Simulation summary

| crystal | case | method | remark | isotropic ¹⁷O hyperfine coupling a [MHz] | axial ¹⁷O hyperfine coupling b (A∥ = a + 2b) [MHz] |
|---|---|---|---|---|---|
| α-quartz silica | defect pair of a phosphorus-for-silicon substitution and the hydrogen interstitial (P_{Si}–H_{i}), charge -1, spin 1/2, about C1 symmetry, nucleus: O with 1 Si at 1.59 Å and 1 P at 1.77 Å, 1.77 Å from the atom with the most spin | r2SCAN on HSE06 geometries | this charge is never the stable one; in a test radical the isotropic part was over 25% off the all-electron value | -93.9 | -14.4 |